DFT results

Within HSE06-D3(BJ)//r2SCAN+rVV10, the reaction Sn (adatom) + Ge (top layer) → Sn (top layer) + Ge (adatom) (an adatom's exchange into the top layer) on clean Ge-terminated Si(001)-(2×1) (2.36 nm² supercell) (remark: not checked against measurements; a spin crossing wasn't calculated; its electronic state is in doubt) is found to have an activation barrier of 1.14 eV and a reverse barrier (from an intermediate) of 0.88 eV.